Computed values

According to r2SCAN meta-GGA, hcp Re (20-25)[1-210] symmetric tilt boundary (remark: a lower structure may exist) has a smallest distance between two Re atoms of 2.49 angstrom.